First-principles data

formula & system & method & remark & result \\
\hline
pristine TiN(100) & reaction [C5HF6O2]* + MoO2Cl2 → Cl* + [C5HF6O2]MoO2Cl* at a full inhibitor layer of hexafluoroacetylacetone (enol) (bound by Hhfac → C5HO2F6* + ½ H2; 2.8 per nm²), lateral cell area: 1.78 nm² & optB88-vdW//r2SCAN+rVV10 & not checked against measurements; its electronic state is in doubt; other bonds change too & reaction energy (from the separated reactants to the adsorbed products) 0.46 eV \\
reaction H2* → 2 H* on Si/Ti-terminated C54-TiSi2(131) (axes a < b < c) & - & r2SCAN+rVV10//rev-vdW-DF2 & not checked against measurements & reaction energy (each species adsorbed separately) -0.08 eV \\
*Al(CH₃)₂Cl + *RuCl₄ → *Al(CH₃)₂Cl₂ + *RuCl₃ on Al-terminated RuAl(100) & - & optB88-vdW//rev-vdW-DF2 & this method puts whole depositions too far uphill; a bond is so stretched that an adsorbate may be little more than its pieces & reaction energy (each species adsorbed separately) -0.10 eV \\
amorphous TiO2 with 4.1 OH per nm² & reaction O-H* + MoO2Cl2 → O-MoO2Cl* + HCl at a full inhibitor layer of 3-hexyne (bound by hexyne + H* → C6H11*; 2.7 per nm²), less one molecule per cell,, 1.46 nm² cell & HSE06-D3(BJ)//r2SCAN+rVV10 & not checked against measurements; one patch of a glass that a learned potential made; the separated products may be too high & reaction energy (from the separated reactants to the separated products) -0.62 eV \\
elementary step HCO* + * → CH* + O* on tetragonal MoSi₂(112) with Si termination & - & optB88-vdW//rev-vdW-DF2 & not checked against measurements; the surface itself rearranges & reaction energy (each species adsorbed separately) -1.47 eV \\
a-Si₃N₄ with 4.3 F/nm² and 4.3 NH/nm² & reaction aniline → NHPh* + H* (by N-H scission, opening one of the surface's Si-N bonds), lateral cell area: 1.16 nm² & r2SCAN+rVV10 & not checked against measurements; its edge-sharing tetrahedra may be unusually reactive; one patch of a glass that a learned potential made; the slab has a lower form & reaction energy (from the separated reactants to the adsorbed products) -1.26 eV \\
CHNH* → CH* + NH* on Al-terminated Al₃Ti(110) & - & RPBE//rev-vdW-DF2 & not checked against measurements & reaction energy (each species adsorbed separately) -0.99 eV \\
bare ruthenium(0001) & reaction Si(nPr)(OMe)3 → Si(nPr)(OMe)2* + OMe* (Si(nPr)(OMe)3 = trimethoxy(propyl)silane), lateral cell area: 1.01 nm² & rev-vdW-DF2//r2SCAN+rVV10 & not checked against measurements & reaction energy (from the separated reactants to the adsorbed products, with the surface annealed) -1.93 eV \\
bare copper(111) & reaction SiH2I2 → SiH2I* + I* at a full inhibitor layer of butanethiol (bound by BuSH → C4H9S* + ½ H2; 6.1 per nm²), less one molecule per cell,, lateral cell area: 1.48 nm² & rev-vdW-DF2//r2SCAN+rVV10 & not checked against measurements & reaction energy (from the separated reactants to the adsorbed products) -0.29 eV \\
dissociation of adsorbed Mo(CH₃C(CH₂)(CH₃)N)((CH₃)₃CN) into Mo((CH₃)₃CN)* and CH₃C(CH₂)(CH₃)N* on Mo(321) & - & r2SCAN+rVV10//rev-vdW-DF2 & this method puts whole depositions too far uphill & reaction energy (each species adsorbed separately) 0.30 eV \\
Cu2O(100) with 5.6 bridging OH per nm² (a model of copper's native oxide), carrying the product of Mo(CO)6 → Mo(CO)5* + CO & reaction Mo(CO)5* + H2 → Mo(CO)4(H2)* + CO, 1.43 nm² cell & optB88-vdW//r2SCAN+rVV10 & not checked against measurements & reaction energy (from the separated reactants to the adsorbed products) 0.90 eV; reaction energy (from the separated reactants to the separated products) 1.20 eV; desorption energy of the gaseous product 0.30 eV \\
CH₃NC(CH₂)NCH₂* → CH₃NC(CH₂)N* + CH₂* on Si-terminated NiSi₂(111) & - & rev-vdW-DF2 & not checked against measurements & reaction energy (each species adsorbed separately) 0.12 eV \\
elementary step cyclo[C(CH₂CH₃)(SiCl)CHCHCHCH]* → cyclo[C(CH₂CH₃)(Si)CHCHCHCH]* + Cl* over Si-terminated IrSi(011) (lattice parameters b < a < c) & - & optB88-vdW//rev-vdW-DF2 & not checked against measurements & reaction energy (each species adsorbed separately) -0.01 eV \\
hydroxylated m-ZrO₂(1̄11), bridging OH coverage 4.5 nm⁻² & reaction [C2H5O]* + Hf(NMe2)4 → NMe2* + [C2H5O]Hf(NMe2)3 (Hf(NMe2)4 = tetrakis(dimethylamido)hafnium) at a full inhibitor layer of ethanol (bound by EtOH + OH* → C2H5O* + H2O; 4.5 per nm²), lateral cell area: 1.33 nm² & r2SCAN+rVV10 & not checked against measurements; other bonds change too & reaction energy (from the separated reactants to the adsorbed products) 0.09 eV; reaction energy (from the separated reactants to the separated products) 0.55 eV \\
amorphous SiO2 with one OH group to six Si (modelled as Si36O75H6) & reaction Si-O + HCl → Si-Cl + H-O of one molecule with one Si-O bond, at one 1.6 Å bond picked as typical, with the attacked Si bonded to 4 O, and the leaving O to 2 Si at an angle of 150° to the bond & r2SCAN+rVV10 & this method missed its lab check on reaction energies; the glass is a bond-switching model & reaction energy (from the free gas and the empty glass, negative if favourable) 0.46 eV \\
surface decomposition of CH₃C(CH₂)CH₃* to CH₃C(CH₂)CH₂* + H* on the Si termination of Mo₃Si(110) & - & r2SCAN+rVV10//rev-vdW-DF2 & not checked against measurements & reaction energy (each species adsorbed separately) -0.03 eV \\
a-Al₂O₃ with a surface OH coverage of 7.2 per nm² & reaction Hf(NEtMe)4 → Hf(NEtMe)3* + NEtMe* (Hf(NEtMe)4 = tetrakis(ethylmethylamido)hafnium), lateral cell area: 2.22 nm² & r2SCAN+rVV10 & not checked against measurements; one patch of a glass that a learned potential made; the slab has a lower form & reaction energy (from the separated reactants to the adsorbed products, with the surface annealed) -1.42 eV \\
the reaction hfac* + O* → CF3C(O)CC(CF3)O* + OH* on Rh(111) & hfac: hexafluoroacetylacetonate & optB88-vdW//rev-vdW-DF2 & not checked against measurements & reaction energy (each species adsorbed separately) 0.48 eV \\
a-WO₃ with 4.1 OH/nm² (W native oxide model) & reaction [C4H9S]* + MoCl5 → Cl* + [C4H9S]MoCl4 at a full inhibitor layer of butanethiol (bound by BuSH + OH* → C4H9S* + H2O; 4.1 per nm²), lateral cell area: 1.46 nm² & r2SCAN+rVV10 & not checked against measurements; one patch of a glass that a learned potential made; other bonds change too & reaction energy (from the separated reactants to the separated products) 0.82 eV \\
H-transfer step from adsorbed SiH₂N(CH₃)₂ to the W(110) surface, SiH₂N(CH₃)₂* → SiHN(CH₃)₂* + H* & - & r2SCAN+rVV10//rev-vdW-DF2 & not checked against measurements & reaction energy (each species adsorbed separately) -0.40 eV \\
otherwise passivated Si(110):H surface & reaction SiH2CH3* + H* → SiH2* + CH4(g) (elimination from an adsorbed fragment; the group's CH3 leaves with the other site's H) at two bonded surface atoms (Si-SiH2CH3 and Si-H), periodic cell with a 1.25 nm² cross section & HSE06-D3(BJ)//r2SCAN+rVV10 & not checked against measurements; the path's product lies well above the lowest & reaction energy (to the adsorbed products, before desorption) 2.22 eV \\
HI* dissociation to H* and I* on the Al-terminated Al₃Ta(110) surface & - & rev-vdW-DF2 & not checked against measurements & reaction energy (each species adsorbed separately) -1.38 eV \\
HCl* + O* → OH* + Cl* on the silicon-terminated (110) surface of Mo₅Si₃ & - & RPBE//rev-vdW-DF2 & not checked against measurements & reaction energy (each species adsorbed separately) -1.01 eV \\
amorphous Si₃₆F₈O₆₈ representing fluorosilicate glass (SiOF) with 7 at.% F & reaction Si-O + H2O → Si-OH + H-O of one molecule with one Si-O bond, one Si–O–Si linkage of 135° picked for low TS energy, reacting bond 1.62 Å, with 1 F and 3 O on the attacked Si and 2 Si on the leaving O & PBE0-D3(BJ) on r2SCAN+rVV10 geometries & the same calculation in r2SCAN+rVV10 missed its lab check on reaction energies; the glass is a bond-switching model & reaction energy (from the free gas and the empty glass, negative if favourable) -0.21 eV \\